Ba4ZnNb3O12 (Im-3m) by r²SCAN => reflectance (450 nm) 16 %, reflectance (550 nm) 14 %, reflectance (633 nm) 12 %, reflectance (650 nm) 11 %
tantalum vanadium boride (TaVB) (No. 62) by r²SCAN => mean Bader basin volume (Ta) 13.9 Å³, mean Bader basin volume (V) 10.1 Å³, mean Bader basin volume (B) 11.9 Å³
CePu2O4 (Fd-3m) by r²SCAN+U => absorption of a small sphere in water (400 to 700 nm) 15 μm²/μm³, absorption of a small sphere in water (700 to 1350 nm) 13 μm²/μm³
CaCuSb (P-6m2) by r²SCAN => interband ε2 (0.5 eV) 0.81, interband ε2 (0.75 eV) 0.93, interband ε2 (1 eV) 0.05, interband ε2 (1.25 eV) 4.2, interband ε2 (1.5 eV) 2.6, interband ε2 (2 eV) 17